First-principles data

[DD-r²SCANH with spin-orbit coupling] ReAgBa₂O₆ in R3̄: E_g^dir − E_g (DD-r2SCANH) = 0.00 eV
[DFT (PBE)] Ni₄Ti₃Sb₄ in I4̄2m: net spin moment = 0.0 μB per atom